Simulation summary

When an isolated sheet of CuCl2 (+3% uniaxial strain in its plane, at right angles to a shortest lattice vector, other dimensions held) is calculated with HSE, the largest spin moment on one atom is 0.587 μB. We ran PBE+U on Ni2V3SbO8 in C2, #5 and found that its largest spin moment on one atom is 1.890 μB. We ran GGA-PBE on Y3Co13Si2 in P6/mmm, #191 and found that its largest spin moment on one atom is 1.610 μB. We ran r²SCAN on LiFeF3 in Cmc21, #36 and found that its largest spin moment on one atom is 3.690 μB.